First-principles data

[r2SCAN+rVV10] CsYSe₂ (R3̄m): shear modulus = 24 GPa, Young's modulus = 61 GPa
[r²SCAN] GaSi₄C₄N (C2), (311̄) facet (remark: may be polar): specific surface energy = 2.94 J/m^2
[r2SCAN+U+rVV10] CuTcO₄ (Fd3̄m): atomic volume = 13.1 Å3/atom
[r²SCAN] LuOsAl (Pnma): ΔH_f = -0.51 eV per atom
[the RPA on formation and cohesion (on r2SCAN's orbitals)] ThC (P6₃/mmc): formation energy from exact exchange plus RPA correlation (EXX+RPA) = -0.36 eV per atom [experiment: ThC (Fm-3m): formation enthalpy = -29.6 kcal/mol, or -0.642 eV/atom (298.15 K, combustion calorimetry)]
[r²SCAN] Ti4Mn2CoSn (R-3m): net spin moment = 0.32 μB per atom
[r²SCAN] Pd₁₁Ag₂₄Te (Cm): ΔH_f = -0.07 eV per atom
[r2SCAN+rVV10] MgHgTe₂ (R3m): shear modulus = 13 GPa, Young's modulus = 35 GPa
[r²SCAN] Ni₂₆Rh₂Pt₄₉Cd (P3): ΔH_f = -0.13 eV per atom
[r²SCAN] BeSi2As2 (I-4m2): net spin moment = 0.00 μB per atom
[r2SCAN+rVV10] Ga₁₁AlO₁₈ (Cm), (201̄) facet: specific surface energy = 1.34 J/m^2
[r²SCAN] Gd₂₅Mo₃O₄₈ (R3̄): ΔH_f = -3.42 eV per atom